According to MACE-MPA-0 (machine-learned potential), Te substituting for P in Ag3PSe4 (Pmn21) (1 in 4) has a substitutional energy of 0.82 eV.